Simulation summary

Crystal; Symmetry; Theory; Result; experiment
RbAlSi2O6; C222_1, no. 20; DFT-r2SCAN; "density ρ 2.83 g/cm^3; cohesive energy 6.10 eV atom⁻¹"; -
Sr2GeS4; P2_1, no. 4; r²SCAN+rVV10; "density ρ 3.57 g/cm^3; signed distance to the hull of all other phases (positive above) -50 meV atom⁻¹; cohesive energy 4.55 eV atom⁻¹"; Sr2GeS4 (monoclinic, P21/m): density = 3.51 g/cm³